Calculated properties

Compound & Symmetry & Theory & Principal component of the electric field gradient at the carbon site [×10²¹ V/m²] & (V$_{xx}$ − V$_{yy}$)/V$_{zz}$ at the C site \\
\hline
Sc2HfGaC & P4/mmm & r2SCAN & -0.40 & 0.00 \\